First-principles data

Task: estimate the DFT-PBE result for rhombohedral CoPt2Ni2 (R3m, #160).
Answer: net spin moment 0.7 μB per atom

Q: What does DFT-PBEsol give for InGa3As2P2 (Pm)?
A: The mass per unit volume is 4.922 g/cc, the nearest-neighbor distance averaged over all atoms is 2.412 Å, the a is 6.574 Å, the lattice constant b is 3.975 Å, the lattice parameter c is 6.917 Å and the lattice angle β of the conventional cell is 90.11 degrees.